Calculated properties

Task: estimate the r2SCAN+rVV10 with HSE06 band edges result for a Pd4S(110) (P-42_1c)/Si3N4(10-10) (P6_3/m) stack (remark: this method failed a lab check: a barrier's change between two metals on one substrate).
Answer: Schottky barrier Φn 3.85 eV and Schottky barrier Φp 1.94 eV